We ran LDA on CdSSe4 in Pmn21 (+1.6% uniaxial strain along [100], other dimensions held) and found that its computed VBM–CBM gap is 0.6 eV.
We ran GGA-PBE on ordered Mg<sub>0.5</sub>Zn<sub>0.5</sub>O in Pm, #6 and found that its shortest center-to-vertex distance in the Zn coordination polyhedron is 1.999 Å and its longest Zn bond length in the first coordination shell is 2.028 Å.
We ran r²SCAN on ScIn<sub>2</sub>Fe<sub>3</sub>O<sub>9</sub> in Cmc2<sub>1</sub>, #36 and found that its maximum spin magnetic moment on a single atom is 4.040 Bohr magnetons.
We ran PBE0 on Sc<sub>3</sub>Ga<sub>5</sub>BAl<sub>3</sub>N<sub>12</sub> in P31m, #157 (biaxial ε<sub>∥</sub> = -3%, (10-10) plane) and found that its computed direct band gap is 4.182 eV.
We ran PBE+D3(BJ) on WMo<sub>2</sub>VS<sub>8</sub> in P3m1, #156 and found that its average volume per atom is 17 Å³ per atom.
We ran PET-OMat-S (machine-learned potential) on MoTiCN in P4/mmm, #123 and found that its elastic stiffness constant C<sub>44</sub> is 103.5 GPa, its ν<sub>H</sub> is 0.311, its polycrystalline longitudinal sound velocity is 8.004 km s⁻¹, its polycrystalline shear wave velocity is 4.193 km s⁻¹ and its Debye temperature derived from elastic moduli is 646.5 K.
When K<sub>4</sub>Na<sub>2</sub>Ni<sub>2</sub>O<sub>5</sub> in P4<sub>2</sub>/mnm, #136 is calculated with PBE+U, the maximum spin magnetic moment on a single atom is 1.600 Bohr magnetons.
We ran r²SCAN+D4 on indium sesquioxide in C2/m, #12 (biaxial ε<sub>∥</sub> = -2%, (100) plane) (remark: doubtful) and found that its harmonic mean of the directional hole effective masses is 3.084 m_e.
When WC-type chromium monocarbide (-3% (0001) biaxial strain, out-of-plane dimension fixed) is calculated with MACE-MPA-0 (machine-learned potential), the lowest ω<sub>opt</sub>(Γ) (< 0 if imaginary) is 461.7 cm-1.
We ran WC on Pt<sub>3</sub>Cd<sub>3</sub>Ga<sub>2</sub> in Pmm2, #25 and found that its mean density of states in a window of roughly ±0.2 eV centred on E<sub>F</sub> is 0.335 states/eV per atom.
We ran SevenNet-l3i5 (machine-learned potential) on TiCr<sub>2</sub>Ge<sub>6</sub> in C222, #21 and found that its polycrystalline shear modulus in the Voigt-Reuss-Hill approximation is 51.87 GPa, its Hill Young's modulus E<sub>H</sub> is 135.9 GPa, its ν<sub>H</sub> is 0.310, its polycrystalline longitudinal sound velocity is 5.074 km s⁻¹, its polycrystalline shear wave velocity is 2.663 km s⁻¹ and its Debye temperature derived from elastic moduli is 360.9 K.
When ordered Hf<sub>0.25</sub>Zr<sub>0.75</sub>O<sub>2</sub> in Pmm2, #25 (+1.6% (100) biaxial strain, out-of-plane dimension fixed) is calculated with optB88-vdW, the computed direct band gap is 4.187 eV.